Calculated properties

Q: What does r2SCAN+D3(BJ) give for Re4S5Se3 (P3m1) (on the lattice of W4S5Se3) (remark: doubtful: the cell isn't fully relaxed; without LO-TO splitting)?
A: The highest optical phonon frequency at Γ is 361 cm⁻¹.

Q: What does optB88-vdW give for Sc2NiZn (Cmmm)?
A: The theoretical band-gap energy is 0.00 eV.

Q: What does DFT-r2SCAN give for trigonal Pt2CuGa2 (P-3m1)?
A: The density ρ is 12.47 g/cm³, the mean nearest-neighbour (NN) spacing is 2.517 Å, the cell parameter a is 4.191 Å, the unit-cell parameter c is 5.194 Å and the mean distance d_avg of the 6 nearest atoms from the Cu site is 2.591 Å.

Task: estimate the DFT (LDA) result for W2AlNi (Pmm2).
Answer: density of states within about 0.2 eV of the Fermi energy 0.901 states/eV per atom and average vF 2.677 10⁵ m/s